Computed values

- pristine ruthenium (0001) surface, one impact of a neutral 35 eV Ar atom, normally incident on a substrate at 0 K, aimed 0.1 Å off the outermost ruthenium atom, along a line 0.10 Å from top-layer ruthenium and 1.48 Å from ruthenium 2.0 Å beneath the top, depths from the outermost substrate atom, negative on the vacuum side: r²SCAN molecular dynamics (remark: one trajectory, not a mean) kinetic energy of the projectile (at 34.6 fs) 8.05 eV, kinetic energy of the projectile (at 44.6 fs) 9.23 eV, kinetic energy of the projectile (at 54.3 fs) 9.47 eV, kinetic energy of the projectile (at 63.9 fs) 9.49 eV